Computed values

α-aluminium oxide, silicon–vacancy defect pair (Si$_{\mathrm{Al}}$–V$_{\mathrm{Al}}$), charge 0, spin 1, about C1 symmetry, nucleus: Al with 6 O at 1.80 to 2.07 Å, 1.94 Å from the atom with the most spin, mean of 2 alike
functional: r²SCAN on HSE06 geometries
remark: the isotropic part lacks core polarization
isotropic ²⁷Al hyperfine coupling a: -7.46 MHz
axial ²⁷Al hyperfine coupling b (A∥ = a + 2b): 0.56 MHz